Computed values

Within hybrid DFT (HSE06), the Sn_K defect in potassium orthostannate in P-1, no. 2 (site 2i at 0.22 0.46 0.12) is found to have a trap level Et − Ev (3+/+) of 1.46 eV and a trap depth Ec − Et (3+/+) of 2.55 eV.
The Pd_i defect in monoclinic hafnium dioxide (in the growth that favours it most) was studied in r²SCAN with HSE06 band edges, where its formation energy E_f of the defect with charge -2 for a Fermi level at the top of the valence band equals 14.01 eV.
C18H12Lu2O14 in P-1, no. 2 was studied in r²SCAN+rVV10, where its closest H–O contact distance equals 0.98 Å, its closest H–C contact distance equals 1.08 Å, its closest C–O contact distance equals 1.25 Å, its minimum C–C interatomic distance equals 1.38 Å and its closest Lu–O contact distance equals 2.18 Å.
Sr3Ga3Al(20-1) surface in C2/m, no. 12 (terminated by Sr over Sr and SrGa) was studied in DFT (r2SCAN), where its tensile surface stress τ averaged over in-plane directions equals 1.0 N/m.
Within hybrid DFT (HSE06), Al on Ge's site in Mg2GeO4 in Imma (remark: further charges may be stable) is found to have a trap level Et − Ev (0/-) of 1.00 eV and a trap depth Ec − Et (0/-) of 3.92 eV.
The (1-10) surface of C21H13CdNO4 in P-1 (ending in O (out of O2H) over 2 H, CH, OH (out of O2H) and H) was studied in r²SCAN+rVV10, where its surface energy γ equals 0.32 J/m².
C18H4CuF10N2O4 in P-1, no. 2 was studied in r²SCAN+rVV10, where its single-layer thickness (outermost atoms, center to center) equals 14.43 Å, its interlayer d-spacing of the bulk equals 14.94 Å and its minimum interatomic separation between neighbouring layers equals 2.77 Å.
Interstitial Sr in SrSc2(SeO3)4 in P-1 (in the growth that favours it most) was studied in r²SCAN with HSE06 band edges (remark: further charges may be stable), where its formation energy E_f of the defect with charge +2 for a Fermi level at the top of the valence band equals -1.93 eV, its formation energy E_f of the defect with charge +1 for a Fermi level at the top of the valence band equals 1.69 eV and its formation energy E_f of the defect with charge 0 for a Fermi level at the top of the valence band equals 4.53 eV.
Within r²SCAN+rVV10 with HSE06 band edges, the Bi_i defect in LaBi3Se6 in P21/m, no. 11 (remark: further charges may be stable) is found to have an unpaired electron number in the q = +3 state of 0.00, an unpaired electron number in the q = +2 state of 1 and an unpaired electron number in the q = +1 state of 0.00.
Within r²SCAN+rVV10 with HSE06 band edges, Al on Mg's site in Mg2In2Se5 in P-3m1 is found to have a trap level Et − Ev (+/0) of 1.43 eV and a trap depth Ec − Et (+/0) of 0.01 eV.
Within r²SCAN with HSE06 band edges, the O_i defect in wurtzite beryllia (in the growth that favours it most) (remark: further charges may be stable) is found to have a defect formation energy with EF halfway between the VBM and CBM of 4.98 eV.
barium carbodiimide(41-50) surface in R-3c, no. 167 (terminated by N over BaC (out of BaCN), half a layer of N, Ba, C, N (out of BaCN), BaC and N, from the bulk band edges) was studied in DFT (r2SCAN), where its ionization energy equals 4.27 eV.